Task: estimate the r2SCAN+U shifted to the HSE06 gap result for the thallium iron vanadium fluoride Tl2FeVF6 (I4/mmm, tetragonal).
Answer: refractive index perpendicular to the c axis at 589 nm 1.84 and refractive index at 589 nm for light polarized along c 1.88

Q: What does r2SCAN+rVV10 shifted to the HSE06 gap give for the silver mercury indium bromide AgHg2InBr4 (P1, triclinic)?
A: The refractive index at 589 nm in a direction 49° from the b axis is 2.34, the n (λ = 589 nm, E at 12° to c) is 2.48 and the refractive index at 589 nm in a direction 27° from the a axis is 2.74.